First-principles data

1. Ru5Pt4 in #139: LDA electronic density of states near the Fermi level (within about 0.2 eV) 0.902 states/eV per atom